Simulation summary

amorphous InGaZnO4, In atom (neighbours O at 2.09, 2.13, 2.17 and 2.20 Å; nearest metal In at 3.14 Å; 2.19 Å from the defect) with the most spin in its sphere at an O vacancy (charge +1; the missing O was bonded to 2 In, 1 Ga and 1 Zn; nearest metals In at 2.1 Å, In at 2.2 Å, Ga at 2.4 Å, Zn at 2.5 Å and In at 3.2 Å) by r2SCAN (remark: a learned potential made the glass; this form is never the stable one in HSE06) -> net s spin on the atom (in its PAW sphere) 0.081 electrons, net p spin on the atom (in its PAW sphere) 0.047 electrons, net d spin on the atom (in its PAW sphere) 0.009 electrons